Compound & Space group & Case & Method & Result \\
\hline
NbTi$_2$Ru$_3$ & P4/mmm, No. 123 & constrained to the ZrTi$_2$Ru$_3$ lattice & LDA & electronic density of states near the Fermi level (within about 0.2 eV) 0.706 states/eV per atom \\
BaBS$_3$ & P1, No. 1 & - & r2SCAN & computed direct gap E$_g$,dir 2.037 eV \\